Computed values

DFT (PBEsol) gives antiperovskite Ca3SnO (Pm-3m) (+2.25% shear strain between [001] and [110]) a computed band gap of 0.00 eV.